We ran BEEF-vdW on the (1 0 0) surface of In<sub>4</sub>GeS<sub>3</sub> [I4/mmm, tetragonal] (t<sub>film</sub> = 13.9 Å) (remark: doubtful: it includes the strain energy of another functional's geometry) and found that its specific surface energy is 0.3 J/m².
When the (1 0 0) surface of Zn<sub>2</sub>SnCdTe<sub>4</sub> [C2/m, monoclinic] (t<sub>film</sub> = 6.8 Å) is calculated with optPBE-vdW (remark: doubtful: it includes the strain energy of another functional's geometry), the specific surface energy is 0.4 J/m².
When the (1 0 0) surface of RuPdSrGe<sub>2</sub> [I-4m2, tetragonal] (t<sub>film</sub> = 8.4 Å) is calculated with optB88-vdW (remark: doubtful: it includes the strain energy of another functional's geometry), the specific surface energy is 1.3 J/m².
When the (110) surface of Ti2Mo6Al [C2/m] (8.3 Å film) is calculated with r²SCAN+rVV10 (remark: doubtful: it includes the strain energy of another functional's geometry), the specific surface energy is 3.1 J/m².